Simulation summary

## NbTiSn2Ba4O12 [I4/mmm]
DFT (r2SCAN) results
remark: doubtful: it includes the strain energy of another functional's geometry
mixing energy relative to Ba2SnTiO6 and Ba2SnNbO6 in the P4/mmm structure: -11.17 meV/atom